Calculated properties

Ga4As3P [P-43m], (100) surface, ending in half a plane of As over 2 Ga, from the bulk band edges / HSE06 / electron affinity χ: 3.77 eV
Ca3VN3 [Cmcm, No. 63], (001) face, outermost layer Ca3VN3, subsurface Ca3VN3, from the bulk band edges / r²SCAN / electron affinity χ: 2.31 eV
BaPdF4 [I4/mcm, No. 140], (100) face, outermost layer 2 F, subsurface BaPd, from the bulk band edges / r²SCAN / electron affinity χ: 4.25 eV
LaSi3N5 [P212121], (100) surface, ending in La (out of La2Si6) over N (out of 3 N), N, 2 N (out of 3 N), N, LaSi6 (out of La2Si6) and N, from the bulk band edges / HSE06 / electron affinity χ: 0.24 eV
OsBr4 [Pbca], (010) surface, ending in half a plane of Br over half a plane of Br and Os, from the bulk band edges / HSE06 / electron affinity χ: 5.66 eV
skutterudite Rh2Ge3Se3, (01-12) face, outermost layer a half layer of Rh4Ge2Se2, subsurface 2 Se, from the bulk band edges / HSE06 / electron affinity χ: 3.72 eV
HgZn2S3 [Fdd2], (010) surface, ending in HgZnS2 over S, from the bulk band edges / r²SCAN / electron affinity χ: 4.71 eV
MgHg2CdTe4 [I-42m], (110) surface, ending in MgCdTe2 over Hg2Te2, from the bulk band edges / r2SCAN+rVV10 / electron affinity χ: 4.61 eV
Cu2NiSiO5 [C2/m], (001) surface, ending in O over 2 Cu, from the bulk band edges / HSE06 / electron affinity χ: 3.18 eV
C10H8CoN8O2 [P-1, No. 2], (100) face, outermost layer O2H2, subsurface H, from the bulk band edges / r2SCAN+rVV10 / electron affinity χ: 3.31 eV
PbSnTe2 [R3m, No. 160], (01-18) face, outermost layer Sn, subsurface Te, from the bulk band edges / r2SCAN+rVV10 / electron affinity χ: 3.97 eV
SrTi(BO3)2 [R-3, No. 148], (0001) face, outermost layer a half layer of Sr, subsurface BO3, from the bulk band edges / r²SCAN / electron affinity χ: 1.33 eV
BeCdGe2As4 [I-4, No. 82], (100) face, outermost layer a half layer of As, subsurface As, from the bulk band edges / HSE06 / electron affinity χ: 4.07 eV
LiTaO2 [P6_3/mmc, No. 194], (10-10) face, outermost layer Ta (out of TaO2), subsurface 2 O (out of TaO2) and 2 Li, from the bulk band edges / r²SCAN / electron affinity χ: 1.87 eV
AgHgPS4 [Pc, No. 7], (10-1) face, outermost layer S, subsurface 2 S, from the bulk band edges / r²SCAN / electron affinity χ: 4.61 eV
ZnGa2SiAs4 [I-42m, No. 121], (110) face, outermost layer ZnSiAs2, subsurface Ga2As2, from the bulk band edges / HSE06 / electron affinity χ: 3.75 eV
AgVTeO5 [P21/c], (001) surface, ending in half a plane of O over Te, Ag, O, O, O, V, half a plane of O and 2 O, from the bulk band edges / HSE06 / electron affinity χ: 2.75 eV
MgCd3Se4 [P-43m, No. 215], (210) face, outermost layer a half layer of Cd, subsurface a half layer of Se, Mg (out of MgCd) and 2 Se, from the bulk band edges / HSE06 / electron affinity χ: 4.08 eV
cristobalite-type boron arsenate, (100) face, outermost layer O, subsurface O, from the bulk band edges / r²SCAN / electron affinity χ: 4.82 eV
K2NiF4-type calcium orthosilicate, (110) face, outermost layer a half layer of O, subsurface Ca2SiO2, from the bulk band edges / r²SCAN / electron affinity χ: 1.37 eV
CaFeF5 [P2_1/c, No. 14], (10-4) face, outermost layer 2 F, subsurface CaFeF, from the bulk band edges / HSE06 / electron affinity χ: 4.13 eV
BaSnS3 [Pnma, No. 62], (011) face, outermost layer Ba, subsurface S, from the bulk band edges / HSE06 / electron affinity χ: 3.90 eV
Ba4In6O13 [Iba2, No. 45], (100) face, outermost layer a half layer of O, subsurface O, from the bulk band edges / r²SCAN / electron affinity χ: 4.53 eV
Zn4(P2S6)3 [C2/m, No. 12], (001) face, outermost layer 3 S, subsurface 2 S, from the bulk band edges / r2SCAN+rVV10 / electron affinity χ: 4.31 eV